Ru2AgCu3 in Amm2, #38, -1.5% [001] uniaxial strain by DFT (r2SCAN) -> density of states within about 0.2 eV of the Fermi level 1.047 states/eV per atom, energy relative to the unstrained cell 1.440 meV/atom, uniaxial stress, positive in tension -2.316 GPa